Computed values

InGaAlN3 in Cm by SCAN => calculated bandgap energy 1.6 eV
HfPt2Au intermetallic in I4/mmm, No. 139, (001)-plane biaxial strain: +1%, cell clamped out of plane by HSE06 hybrid DFT => calculated bandgap energy 0.0 eV